Computed values

With DD-PBE0 on HSE06 geometries, we obtain for a complex of iron replacing gallium and lithium replacing gallium in monoclinic gallium oxide (charge 0, spin 5/2, on the Ga site with 4 O at a mean 1.84 Å and the Ga site with 6 O at a mean 2.00 Å, about C1 symmetry, nucleus: Ga with 6 O at 1.92 to 2.09 Å, 5.61 Å from the atom with the most spin) (remark: the isotropic part lacks core polarization) an isotropic ⁶⁹Ga hyperfine coupling a of -12.3 MHz and an axial ⁶⁹Ga hyperfine coupling b (A∥ = a + 2b) of -0.18 MHz.
Calculations on In on Ga's site next to a vacancy of Ga in wurtzite GaN [P63mc] (charge -2, spin 1/2, about Cs symmetry, nucleus: Ga with 4 N at 1.85 to 1.99 Å, 3.84 Å from the atom with the most spin, mean of 2 alike) with PBEsol on HSE06 geometries (remark: the isotropic part lacks core polarization) yield an isotropic ⁶⁹Ga hyperfine coupling a of -20.3 MHz and an axial ⁶⁹Ga hyperfine coupling b (A∥ = a + 2b) of 0.44 MHz.
Calculations on Pd on Ga's site in zinc-blende GaAs [F-43m] (charge 0, spin 3/2, about Td symmetry, nucleus: Ga with 4 As at 2.45 Å, 6.94 Å from the atom with the most spin, mean of 12 alike) with r2SCAN on HSE06 geometries (remark: the ground state is unsure; the isotropic part lacks core polarization; in a test radical the isotropic part was over 25% off the all-electron value) yield an isotropic ⁶⁹Ga hyperfine coupling a of -2.53 MHz and an axial ⁶⁹Ga hyperfine coupling b (A∥ = a + 2b) of -0.10 MHz.
With PBEsol on HSE06 geometries, we obtain for copper replacing gallium in zinc-blende gallium phosphide [F-43m] (charge 0, spin 1, about C3v symmetry, nucleus: Ga with 4 P at 2.34 to 2.37 Å, 3.9 Å from the atom with the most spin, mean of 3 alike) (remark: sensitive to the k-mesh; rough, as it's sensitive to the k-mesh; the isotropic part lacks core polarization) an isotropic ⁶⁹Ga hyperfine coupling a of -12.0 MHz and an axial ⁶⁹Ga hyperfine coupling b (A∥ = a + 2b) of -0.39 MHz.